monoclinic ZnHgMg$_{2}$Te$_{4}$ (Pm, no. 6), Bi substituting for Te (Bi$_{Te}$) (next to 1 Hg, 1 Mg and 2 Zn), 1/16 substitution by DFT-PBEsol -> ΔE$_{sub}$ 1.70 eV
hexagonal Sn$_{3}$Zr$_{5}$P (P6$_{3}$/mcm, no. 193), Bi substituting for P (Bi$_{P}$), 1/4 substitution by hybrid DFT (HSE06) -> ΔE$_{sub}$ 3.47 eV
rhombohedral HfIn$_{2}$MgO$_{6}$ (R3, no. 146), Ga substituting for In (Ga$_{In}$) (site 1 of 2), 1/8 substitution by r2SCAN+SOC -> ΔE$_{sub}$ -0.31 eV
cubic CrSc$_{2}$H$_{6}$ (Fm$\bar{3}$m, no. 225), Mo substituting for Cr (Mo$_{Cr}$), 1/4 substitution by DFT (LDA) (remark: doubtful: it includes the strain energy of another functional's geometry) -> ΔE$_{sub}$ 0.51 eV
orthorhombic Pd$_{2}$Pt$_{5}$Y (Pbam, no. 55), Zn substituting for Pd (Zn$_{Pd}$), 1/8 substitution by DFT-PBEsol -> ΔE$_{sub}$ -0.72 eV
Sr2YAsO6 (R-3), Ge substituting for As, 1 in 4 by DFT (r2SCAN) -> ΔE$_{sub}$ 0.98 eV
trigonal Ag$_{7}$Pd$_{2}$ (P$\bar{3}$1m, no. 162), Mg substituting for Ag (Mg$_{Ag}$) (next to 10 Ag and 2 Pd), 1/21 substitution by DFT (r2SCAN) -> ΔE$_{sub}$ -0.57 eV
B11 AgTi (P4/nmm, no. 129), Pb substituting for Ti (Pb$_{Ti}$), 1/16 substitution by PET-OMat-S (machine-learned potential) -> ΔE$_{sub}$ 0.82 eV
monoclinic lanthanum chromate(V) (P2$_{1}$/c, no. 14), N substituting for O (N$_{O}$) (site 1 of 4), 1/16 substitution by r2SCAN+rVV10 (remark: doubtful: it includes the strain energy of another functional's geometry) -> ΔE$_{sub}$ 3.06 eV
orthorhombic Ga$_{3}$K (F222, no. 22), Pb substituting for Ga (Pb$_{Ga}$) (4-fold site), 1/18 substitution by PET-OMat-S+D3(BJ) (machine-learned potential) -> ΔE$_{sub}$ 0.87 eV
rhombohedral Pb$_{2}$IrNaO$_{6}$ (R3, no. 146), vanadium substituting for Pb (site 1 of 2), 1/6 substitution by DFT-PBEsol -> ΔE$_{sub}$ -3.47 eV
HfTi2Cr2N5 (R3m), Sn substituting for Ti (site 1 of 2), 1 in 8 by PET-OMat-S (machine-learned potential) -> ΔE$_{sub}$ 6.85 eV
tetragonal Zn$_{2}$Hg$_{2}$MgSe$_{5}$ (I$\bar{4}$m2, no. 119), Cd substituting for Zn (Cd$_{Zn}$), 1/10 substitution by DFT-PBEsol -> ΔE$_{sub}$ 0.15 eV
HfTe5 (Cmcm), W substituting for Hf, 1 in 6 by hybrid DFT (HSE06) (remark: doubtful: it includes the strain energy of another functional's geometry) -> ΔE$_{sub}$ 4.01 eV
Sr2PdNiAs4 (Pm), Ag substituting for Pd, 1 in 4 by DFT (r2SCAN) (remark: doubtful: it includes the strain energy of another functional's geometry) -> ΔE$_{sub}$ 1.23 eV
gamma-titanium monoaluminide, In substituting for Ti (In$_{Ti}$), 1/16 substitution by PET-MAD-S 1.6 (machine-learned potential) -> ΔE$_{sub}$ 1.01 eV
cubic AlCo$_{2}$Ta (Fm$\bar{3}$m, no. 225), La substituting for Ta (La$_{Ta}$), 1/8 substitution by mBEEF (remark: doubtful: it includes the strain energy of another functional's geometry) -> ΔE$_{sub}$ 2.80 eV
TaCr2 (Fd-3m), Mo substituting for Cr, 1 in 16 by rSCAN (remark: doubtful: it includes the strain energy of another functional's geometry) -> ΔE$_{sub}$ 0.17 eV
hexagonal VNbTa$_{2}$N$_{4}$ (P$\bar{6}$m2, no. 187), B substituting for N (B$_{N}$) (next to 3 Ta and 3 V), 1/16 substitution by hybrid DFT (HSE06) (remark: doubtful: it includes the strain energy of another functional's geometry) -> ΔE$_{sub}$ 2.83 eV
monoclinic Al$_{3}$Ga$_{2}$BAs$_{6}$ (Pm, no. 6), Pb substituting for Ga (Pb$_{Ga}$) (site 2 of 2), 1/4 substitution by PET-OMat-S (machine-learned potential) -> ΔE$_{sub}$ 1.60 eV
X2 phase yttrium oxyorthosilicate, Sr substituting for Y (Sr$_{Y}$) (6-fold site), 1/8 substitution by optB88-vdW (remark: doubtful: it includes the strain energy of another functional's geometry) -> ΔE$_{sub}$ 4.01 eV
RuNi4Si10 (C2/m), Co substituting for Ni (site 2 of 2), 1 in 12 by hybrid DFT (HSE06) -> ΔE$_{sub}$ -0.20 eV
cubic ZnAgScY (F$\bar{4}$3m, no. 216), Mg substituting for Zn (Mg$_{Zn}$), 1/8 substitution by DFT (r2SCAN) -> ΔE$_{sub}$ 0.70 eV
USi3 (Pm-3m), Lu substituting for U, 1 in 8 by DFT (r2SCAN) -> ΔE$_{sub}$ 0.48 eV